Calculated properties

Within r²SCAN, the 11 non-hydroxyl O atoms (those within 4 Å of the defect) at interstitial H (charge +1; as a hydroxyl; nearest metals Zn at 2.4 Å, In at 2.8 Å, In at 2.8 Å, In at 2.9 Å and In at 3.2 Å) in amorphous indium zinc oxide with an atomic In:Zn ratio of 2:1 (remark: not checked against measurements; a learned potential made the glass; without the cell's charged background, about 0.2 eV higher per unit of positive charge) is found to have a site-averaged initial-state O 1s CLBE shift relative to the same sites without the defect of 0.08 eV.

Within PBEsol ΔSCF on r²SCAN+rVV10 geometries, an N atom (bonded to 2 C and Hf; one of 2 alike) of intact adsorbed Hf(NMe2)4 on clean NiSi(010) (Pnma setting, b the shortest axis) (coverage 0.44 per nm²) (remark: not checked against measurements; the thin slab distorts; the surface is metastable, as it has a lower form; partly dissociated, with a bond stretched by over 18%) is found to have a N 1s core-level shift relative to N bonded to 2 C and Hf in gas-phase Hf(NMe2)4 (adsorbate-free surface's work function added) of -0.19 eV.

Within r²SCAN, an O atom (bonded to 1 Ga and 2 Zn at 1.84 to 2.02 Å) in non-crystalline In–Ga–Zn oxide with [In]:[Ga]:[Zn] = 1:4:1 (defect-free, quenched sample 3) (remark: such values missed their lab check; a learned potential made the glass) is found to have a ¹⁷O quadrupole coupling C_Q (eQV_zz/h) of 3.36 MHz and an asymmetry parameter η of the electric field gradient tensor of 0.85.

An O atom (bonded to 3 Hf at 2.00 to 2.12 Å; 2.6 Å from the defect's centre; 4.5 Å into the amorphous HfO2 from the SiO2/HfO2 interface nearest the channel's upper face) at an O vacancy (charge +2; 3.5 Å into the amorphous HfO2 from the SiO2/HfO2 interface nearest the channel's upper face) in a stack of HfO2/SiO2/Si(001) was studied in PBEsol ΔSCF on HSE06 geometries (remark: atoms' shifts narrowly missed their lab check; one small model of the interface; atoms move off their sites; the defect has rebonded away from its first site; a final state kept from drawing electrons into an empty level; includes this model's interface dipole), where its O 1s core-level shift relative to the mean binding energy inside the defect-free amorphous SiO2 on the channel's upper face equals -1.48 eV, its initial-state term of the O 1s binding-energy shift relative to the average line in the amorphous SiO2 on the channel's top face without the defect equals -0.20 eV and its ΔEFS(O 1s) relative to the mean line in defect-free amorphous SiO2 on the channel's upper face equals -1.28 eV.

The O-P pair (interstitial O and P on Ru's site) in Ru (P63/mmc) (96-site supercell, 1.66 Å apart, sharing no host neighbours, O beside 3 Ru) was studied in PBEsol on rescaled r²SCAN geometries (remark: not checked against measurements), where its binding energy Eb (positive values indicate an attractive interaction) equals 1.380 eV.

Within ωB97M-V/SMD//B3LYP-D4, the aqueous oxidation of the Ge-Ge bond of GeH2-Ge on an edge of a ten-atom cage cut from germanium and capped with H, as on a (100) face (a cluster model of germanium) by H2O2 (3 further explicit waters, etchant at 1 mol/L, one-step oxidation) (remark: this method missed its lab check; B3LYP-D4 and ωB97M-V disagree, so the saddle may be misplaced; probably too high, as this functional overestimates saddles with a long O-O bond; ωB97M-V's barriers for Ge and SiGe are far above those from measured etch rates) is found to have a ΔE‡_elec(gas) contribution to ΔG‡ (25 °C) of 75.7 kJ/mol, an implicit solvation contribution to the free energy barrier at 25 °C of 46.5 kJ/mol, a ΔZPE term of the free-energy barrier ΔG‡ at 25 °C of -3.7 kJ/mol, a thermal enthalpy contribution to the Gibbs free energy of activation at 25 °C of 2.0 kJ/mol and a −TΔS‡ at 25 °C of 52.2 kJ/mol.

Within r²SCAN, cubic BN (F-43m) with Si on 6.25% of the N sites (5.3×10²¹ cm⁻³) (periodic array of neutral dopants, at the undoped r2SCAN lattice, site symmetry -43m, no spin-orbit coupling) (remark: not checked against measurements; another form is close in energy, and other methods may prefer it; its carriers are neither clearly free nor bound) is found to have a shift due to doping of the lowest-lying minority-spin state of the split conduction band minimum (CBM) of 0.049 eV, a minority-spin CB edge spectral weight in the lowest split component of 66 %, an energy of the second-lowest minority-spin CBM-derived level relative to the undoped CBM of 0.121 eV and a spectral weight of the next-to-lowest minority-spin level formed by the splitting of the bottom of the conduction band of 29 %.

Within PBEsol on rescaled r²SCAN geometries, a freestanding 1.12-nm-thick (110)-oriented thin film of cubic HfN (hafnium nitride) (Fm-3m, cubic) (7 atomic layers) is found to have a N(EF) of 0.364 states/(eV atom).

An O atom (bonded to 3 Ga; 3.40 Å from the defect) at an O vacancy holding one H (charge +1; as H on metal; the missing O was bonded to 1 In and 2 Ga; nearest metals Ga at 1.8 Å, In at 2.3 Å, Ga at 3.0 Å, Ga at 3.6 Å and Ga at 3.7 Å) in amorphous indium gallium oxide with an atomic In:Ga ratio of 1:5 was studied in r²SCAN (remark: not checked against measurements; a learned potential made the glass; includes a lasting rearrangement of the glass; without the cell's charged background, about 0.2 eV higher per unit of positive charge; with the core hole its sign may differ), where its initial-state O 1s core-level shift (CLS) from the mean O binding energy in the defect-free film equals -0.16 eV and its initial-state contribution to the O 1s binding energy shift, referenced to the same atom with no defect present equals -0.08 eV.

Al,Gd-codoped polar orthorhombic (Pca2_1) HfO2 with Al on 6.25% and Gd on 6.25% of the cation sites and compensating vacancies on 3.12% of the O sites (stress-free, one quasi-random Hf28Al2Gd2O62 cell) was studied in HSE (remark: not checked against measurements; the polar phase is strongly distorted; 4f levels left out), where its theoretical energy band gap (counting any defect levels) equals 5.80 eV.

Within HSE06 ΔSCF on HSE06+D3(BJ) geometries, a Mo atom (bonded to 1 F at 2.19 Å and 5 S at 2.37 to 2.38 Å; bonded to the added F; 3.0 Å into the monolayer MoS2 from the other interface) at an S vacancy with added 2 F (charge +2; 1.2 Å into the monolayer MoS2 from the interface) in a stack of SiO2 (amorphous) on MoS2 (monolayer) (remark: atoms' shifts narrowly missed their lab check; one small model of the interface) is found to have a Mo 3d binding energy shift with respect to the same atom without the defect of 1.21 eV.

A Zn atom (bonded to 4 O; 3.76 Å from the defect) at an O vacancy (charge +2; the missing O was bonded to 1 Ga and 3 Zn; nearest metals Zn at 2.1 Å, Zn at 2.3 Å, Zn at 2.5 Å, Ga at 3.1 Å and Zn at 3.3 Å) in amorphous gallium zinc oxide with an atomic Ga:Zn ratio of 1:2 was studied in r²SCAN (remark: such values missed their lab check; a learned potential made the glass; includes a lasting rearrangement of the glass), where its electric quadrupole interaction constant C_Q(⁶⁷Zn) equals -11.5 MHz and its asymmetry parameter η of the electric field gradient tensor equals 0.87.

Within r²SCAN+rVV10, w-Al0.75Sc0.25N with 6.25% Zr and 2.08% compensating vacancies on the cation sublattice ((0001) film at +2% biaxial strain, one quasi-random Al32Sc12Zr3N48 cell, lowest unconstrained path found for polarization reversal in 48 formula units) (remark: not checked against measurements) is found to have a ferroelectric switching barrier of 39.6 meV per formula unit.

Within HSE06 on r²SCAN geometries, an O atom (bonded to 1 In, 1 Ga and 1 Zn; 3.64 Å from the defect) at interstitial H (charge -1; as a hydroxyl; nearest metals Ga at 2.4 Å, Ga at 2.5 Å, In at 2.6 Å, Ga at 2.8 Å and In at 3.2 Å) in non-crystalline In–Ga–Zn oxide with [In]:[Ga]:[Zn] = 2:3:1 (remark: such values missed their lab check; a learned potential made the glass; the structure isn't a minimum in HSE06; metals trap two of the electrons, and in HSE06 such forms are almost never as stable as charge +1) is found to have a ¹⁷O quadrupole coupling C_Q (eQV_zz/h) of 5.65 MHz.

Within RPBE ΔSCF on r²SCAN+rVV10 geometries, a surface W atom (bonded to H and 10 W, and to C of the adsorbate; level with the adsorbate-free surface's top heavy atom; one of 2 alike) beside the adsorbed product of the step InMe3 → InMe2* + Me* on clean W(110) surface (coverage 0.88 per nm²) (remark: its lab check passed, but had no case like this; the product may have lower forms) is found to have a W 4f7/2 core-level binding energy relative to EF (calibrated against one experimental peak) of 31.25 eV and a W 4f7/2 core-level shift with respect to the substrate line of -0.14 eV.

An O atom (bonded to 2 In and 1 Ga at 1.81 to 2.11 Å) (the higher in coupling of 2 such) in amorphous In-Ga-Zn oxide (In:Ga:Zn = 10:1:1) (defect-free, quenched sample 5) was studied in r²SCAN (remark: such values missed their lab check; a learned potential made the glass), where its ¹⁷O quadrupole coupling C_Q (eQV_zz/h) equals 5.05 MHz and its asymmetry parameter η of the electric field gradient tensor equals 0.33.

HCOOH(ads) → COOH(ads) + H(ads) on Mo(321) at a N(CH3)2 precoverage of 3.6 nm⁻² (1.11 nm² cell) was studied in harmonic transition-state theory on RPBE//rev-vdW-DF2 (remark: any barrier to entering the layer is left out), where its log10 of the reactive uptake coefficient at 300 °C, excluding site blocking by the layer equals -4.1.

Within DD-r²SCAN, a Nb substitutional on Zr (Nb_Zr) in m-zirconia (net spin 0 μB at charge +1 and 1 μB at charge 0) (remark: such values missed their lab check) is found to have a photon energy of vertical emission on electron capture at charge +1, if radiative of 0.94 eV and a vertical excitation energy from the defect level to the CBM, initial charge state 0 of 2.81 eV.

a Ge dangling bond (backed by two Ge and one O) near the interface of SiO2 on Ge(001) (0.6 Å into the Ge from interface 1, total charge 0, reaction: Ge• + HCl → Ge-Cl + H) was studied in RPBE (remark: one path at one site in one model; an end point may not be fully relaxed; may include a change elsewhere in the stack; not checked against measurements), where its reaction energy from isolated reactants to isolated products equals 2.54 eV.

Within HSE, an Ir substitutional on Hf (Ir_Hf) in monoclinic hafnium oxide (P21/c, monoclinic) is found to have a shortest Ir–O bond length, q = -5 of 1.92 angstrom and an off-center displacement of Ir (charge state -5) of 1.41 angstrom.

Within optB88-vdW//rev-vdW-DF2, Al(N(CH3)2)I2 adsorbed on Al/Cu-terminated η2-CuAl(001) (axes b < c < a) (remark: the same calculation in rev-vdW-DF2 missed its lab check) is found to have an adsorption energy E_ads (negative = bound) of -2.91 eV and a formation energy (reference states: Al(s), CH4(g), NH3(g), HI(g), H2(g)) of -3.50 eV.

Within G0W0@ωB97X-D3(BJ)//ωB97X-D3(BJ), gaseous SeMeBr (name: bromo(methyl)selenium) is found to have a binding energy of occupied level 1, counted from the highest, with levels of like energy grouped of 8.7 eV, a binding energy of occupied level 2, counted from the highest, with levels of like energy grouped of 10.6 eV, a binding energy of occupied level 3, counted from the highest, with levels of like energy grouped of 11.5 eV, a binding energy of occupied level 4, counted from the highest, with levels of like energy grouped of 12.2 eV, a binding energy of occupied level 5, counted from the highest, with levels of like energy grouped of 13.3 eV and a binding energy of occupied level 6, counted from the highest, with levels of like energy grouped of 15.4 eV.

the electron-induced loss of a singly charged fluorine cation from gas-phase TaF4(NiPr2) leaving neutral TaF3(NiPr2) and 2 free electrons was studied in r²SCAN-D4//ωB97X-D3(BJ) (remark: not checked against measurements), where its thermochemical threshold at 0 K equals 23.62 eV.

Within transition-state theory on ωB97M-V//r²SCAN+rVV10, the reaction SiH3* → SiH2* + H* (decomposition of an adsorbed fragment; the group's H moves to a surface Ga atom that is three or more bonds from its site, and its Si atom bonds to a surface N atom that is two bonds from its site) at two bonded surface atoms (Ga-H and N-SiH3) on otherwise clean GaN(10-10) (1.32 nm² cell) (remark: r2SCAN+rVV10 missed its lab check on barriers) is found to have a log10[k(700 °C)/s⁻¹] of 5.3, a log10[k(900 °C)/s⁻¹] of 6.5 and a log10[k(1100 °C)/s⁻¹] of 7.4.